Calculated properties

MgO(001) surface (Pm-3n, no. 223), 9.4 Å slab by PBE => surface energy per unit area 2.18 J/m^2 [expt.: MgO (rock-salt, Fm-3m): surface energy 1.2 J/m² ((001) face)]
Fe5Ni2 (C2/m), (100) surface, 12.2 Å film by EAM (force field) => surface energy per unit area 1.69 J/m^2
α-Ti (P63/mmc), (0001) surface, 15.8 Å film by LDA => surface energy per unit area 2.23 J/m^2 [expt.: Ti (P63/mmc): mean surface energy 1.7 J/m²]
Al4C2Si(11-20) surface (R-3m, no. 166), 8.9 Å slab by r2SCAN (remark: doubtful: it includes the strain energy of another functional's geometry) => surface energy per unit area 1.21 J/m^2
Te(001) surface (Pm-3m, no. 221), 6.4 Å slab by r2SCAN => surface energy per unit area 0.26 J/m^2
TaN(10-10) surface (P-62m, no. 189), 10.6 Å slab by MACE-MPA-0 (machine-learned potential) => surface energy per unit area 2.67 J/m^2
InScZnO4 (R3m), (11-20) surface, 5.1 Å film by r2SCAN (remark: doubtful: it includes the strain energy of another functional's geometry) => surface energy per unit area 1.29 J/m^2
ε-HfH2(100) surface (I4/mmm, no. 139), 6.9 Å slab by PBE+SOC => surface energy per unit area 1.82 J/m^2
NaAu2CdGe2(100) surface (Imm2, no. 44), 8.6 Å slab by PET-OMat-S (machine-learned potential) => surface energy per unit area 0.54 J/m^2
NaCl-type InAs(001) surface, 11.3 Å slab by rSCAN (remark: doubtful: it includes the strain energy of another functional's geometry) => surface energy per unit area 0.33 J/m^2 [expt.: InAs (F-43m): surface energy 0.43 J/m² (single crystal, (110) face, indentation)]
Sc2Pt3Si2 (Pbam), (010) surface, 13.1 Å film by PET-MAD-S 1.6 (machine-learned potential) => surface energy per unit area 1.88 J/m^2
HfZrTi2N2(100) surface (Cmmm, no. 65), 3.5 Å slab by PBEsol => surface energy per unit area 2.25 J/m^2
Ru2Ni(11-20) surface (P-3m1, no. 164), 5.3 Å slab by PBEsol => surface energy per unit area 2.96 J/m^2
Mn2ZnS3(001) surface (Immm, no. 71), 16.0 Å slab by PBEsol (remark: not the ground state) => surface energy per unit area 0.76 J/m^2
orthorhombic TiNiSi(100) surface (Pnma, no. 62), 9.1 Å slab by PET-OMat-S (machine-learned potential) => surface energy per unit area 2.50 J/m^2
TiPtSi2(100) surface (Pmn21, no. 31), 4.0 Å slab by MACE-MPA-0 (machine-learned potential) => surface energy per unit area 1.17 J/m^2
TaNbO5(010) surface (Cm, no. 8), 5.8 Å slab by PBEsol (remark: doubtful: it includes the strain energy of another functional's geometry) => surface energy per unit area 0.79 J/m^2
D023 TiAl3(100) surface, 5.8 Å slab by r2SCAN => surface energy per unit area 1.86 J/m^2
TiSi(010) surface (Cmmm, no. 65), 12.4 Å slab by PBE (remark: doubtful: it includes the strain energy of another functional's geometry) => surface energy per unit area 1.10 J/m^2
hexagonal CdSe(11-20) surface, 4.3 Å slab by PET-OMAD-S (machine-learned potential) => surface energy per unit area 0.28 J/m^2
ZrPtSi2(100) surface (Pmn21, no. 31), 8.1 Å slab by optB86b-vdW (remark: doubtful: it includes the strain energy of another functional's geometry) => surface energy per unit area 1.42 J/m^2
NbVP2 (Imm2), (010) surface, 4.9 Å film by PET-MAD-S 1.6 (machine-learned potential) => surface energy per unit area 2.84 J/m^2
Fe2CoPd(110) surface (P4/mmm, no. 123), 3.9 Å slab by PBE => surface energy per unit area 1.92 J/m^2
ZrGeO4 (I-4m2), (100) surface, 5.8 Å film by PBEsol (remark: doubtful: it includes the strain energy of another functional's geometry) => surface energy per unit area 0.84 J/m^2
Ni3Sn2 (Pnma), (001) surface, 4.1 Å film by PW91 (remark: doubtful: it includes the strain energy of another functional's geometry) => surface energy per unit area 1.29 J/m^2
TaW2N3 (P-6m2), (11-20) surface, 7.3 Å film by PBE => surface energy per unit area 1.94 J/m^2
delafossite CuRhO2(10-10) surface, 3.5 Å slab by PBEsol => surface energy per unit area 1.18 J/m^2
ordered Ga0.5Al0.5Sb(010) surface (Cm, no. 8), 8.4 Å slab by PBE => surface energy per unit area 0.38 J/m^2
chalcopyrite BeSnAs2(110) surface, 4.0 Å slab by r2SCAN => surface energy per unit area 0.68 J/m^2
Cs2TiCl3Br3(11-20) surface (R3m, no. 160), 3.7 Å slab by PBEsol => surface energy per unit area 0.11 J/m^2
Sc2O3(11-20) surface (R3m, no. 160), 10.2 Å slab by SevenNet-l3i5+D3(BJ) (machine-learned potential) => surface energy per unit area 1.02 J/m^2
AuScO2(10-10) surface (P63/mmc, no. 194), 11.2 Å slab by MACE-MPA-0 (machine-learned potential) => surface energy per unit area 0.78 J/m^2